| Crystal | System | Method | Remark | O 1s binding energy (referenced to the vacuum level of the adsorbate-free surface, calibrated to one measured line) [eV] | O 1s binding energy shift relative to the substrate peak [eV] |
|---|---|---|---|---|---|
| SiO₂ (amorphous, 4.1 surface OH per nm²) | O atom (in a molecule with no bond to the surface; bonded to C and Si; accepting an H bond from O) of intact adsorbed (3-aminopropyl)triethoxysilane, adsorbed at a surface density of 0.69 × 10¹⁴ per cm² | PBEsol ΔSCF on r²SCAN+rVV10 geometries | its lab check passed, but had no case like this; one small patch, and a learned potential made the glass; the surface is metastable, as it has a lower form | 538.37 | 0.21 |
| Al₂O₃ (amorphous, 7.2 surface OH per nm²) | surface O atom (bonded to H and 2 Al; donating an H bond to O; 2.5 Å below the adsorbate-free surface's top heavy atom) beside intact adsorbed TiI4, adsorbed at a surface density of 0.90 × 10¹⁴ per cm² | HSE06 ΔSCF on r²SCAN+rVV10 geometries | its lab check passed, but had no case like this; one small patch, and a learned potential made the glass; the surface is metastable, as it has a lower form; partly dissociated, with a bond stretched by over 18%; a bond of the surface opens | 537.80 | 1.81 |
| hydroxylated monoclinic HfO₂(1̄11) surface (2.3 terminal OH/nm², 2.3 bridging OH/nm²) | O atom (in C5MoO5; bonded to C; O-C 1.14 Å; one of 2 alike) of the adsorbed product of the step Mo(CO)6 → Mo(CO)5* + CO, adsorbed at a surface density of 0.76 × 10¹⁴ per cm² | HSE06 ΔSCF on r²SCAN+rVV10 geometries | its lab check passed, but had no case like this; the product may have lower forms | 538.71 | 3.51 |